{"formula": "monoclinic Pt4WMo", "sg": "C2/m, #12", "case": "(100) in-plane biaxial strain of +0.8%", "xc": "r²SCAN", "length of lattice vector a [Å]": 4.812, "unit-cell parameter b [Å]": 8.380, "unit-cell edge length c [Å]": 4.869, "calculated density [g/cm3]": 19.11, "average nearest-neighbor distance [Å]": 2.742, "shortest Pt nearest-neighbour distance [Å]": 2.726}